First-principles data

Ru segregated at the fcc Ir Σ5 (210)[001] symmetric tilt GB, dopant on Ir site, 6.05 dopant atoms/nm² / r2SCAN (remark: the solute's site lies off the boundary plane) / nearest-neighbor Ru-Ir distance (shortest) 2.59 angstrom / Bader charge of the Ru solute 0.38 e / expansion normal to the boundary relative to the clean boundary -0.03 angstrom